DFT results

According to PET-MAD-S 1.6 (machine-learned potential), monoclinic scandium titanium arsenide ScTiAs2 (C2/m) has a transverse sound velocity v_t of the polycrystalline aggregate of 3.413 km/s and a θ_D from the mean sound velocity of 421.1 K. According to r2SCAN+rVV10, trigonal RuCo2Ag intermetallic (P3m1) (remark: doubtful: it includes the strain energy of another functional's geometry) has a ΔH_f of 0.33 eV/atom. At the GGA-PBEsol level, monoclinic PtSeTe(010) (P2_1/m) (9.8 Å film) shows a ⟨d_NN⟩ of 2.499 Å, a film thickness t from the outermost nuclear positions of 7.925 Å and a minimum nearest-neighbour distance of 2.412 Å. According to LDA, the (11-20) surface of Ru2CoCu (P-6m2) (3.9 Å film) has a work function φ of 4.33 eV. According to HSE06, K2HSBr (P21/m) has a cell parameter a of 6.661 Å, a unit-cell parameter b of 4.857 Å, a unit-cell edge length c of 9.064 Å, a theoretical density of 2.180 g/cm³, a ⟨d_NN⟩ of 2.355 Å and an angle between the a and c axes of the conventional cell of 96.67 degrees. According to GGA-PBEsol, monoclinic Ag4Au4Al intermetallic (Cm) has an average volume per atom of 16.6 Å^3/atom. At the r2SCAN+SOC level, the Al_Zn defect in cubic CaMgYZn intermetallic (F-43m) (1 in 8) shows a substitution energy of -0.33 eV. At the r²SCAN level, the neutral v_Sr defect (8-fold site) in tetragonal Sr5Si2As (I4/mcm) (32-atom cell) shows a D(E) averaged from about 0.4 eV below to about 0.4 eV above E_F of 0.402 states/eV per atom. According to r²SCAN, a neutral Cd vacancy (site 3 of 5) in Cd5ZnS2Se4 (Cm) (36-atom cell) has an average outward displacement of the defect's nearest neighbors of -0.095 Å and a greatest distance moved by any host atom of 0.170 Å. According to GGA-PBEsol, the Pb_In defect (site 2 of 4) in monoclinic AuInSn intermetallic (Cm) (1 in 12) has a cell parameter a of 8.055 Å, a unit-cell parameter b of 4.646 Å, a unit-cell edge length c of 15.75 Å, an average nearest-neighbor distance at the 4-coordinate dopant site of 2.944 Å and a ΔV_atom/V_atom of 0.745 %. According to r2SCAN+D3(BJ)-ATM, the Li_Mg defect in monoclinic magnesium carbide Mg2C3 (C2/m) (1 in 24) has a substitution energy of 0.81 eV. According to HSEsol, a (101)-oriented surface of tetragonal Ir4Cu intermetallic (I4/m) (12.8 Å film) has a calculated band gap of 0.00 eV.